Computed values

compound & case & theory & remark & hafnium 4f7/2 core-electron binding energy shift (ΔCEBE) from the same level in the substrate [eV] & initial-state term of ΔE$_B$(Hf 4f7/2) relative to the substrate line [eV] & Hf 4f7/2 final-state shift vs. the substrate line [eV] \\
\hline
hydroxylated monoclinic HfO2(-111), with 2.3 terminal OH and 2.3 bridging OH per nm² & surface Hf atom (bonded to 6 O, and to N of the adsorbate; 1.8 Å below the adsorbate-free surface's top heavy atom) beside intact adsorbed 1,2,4-triazole, coverage 0.76 per nm² & r²SCAN ΔSCF on r²SCAN+rVV10 geometries & its lab check passed, but had no case like this; less sure for a transition metal in a compound & 0.11 & 0.06 & 0.05 \\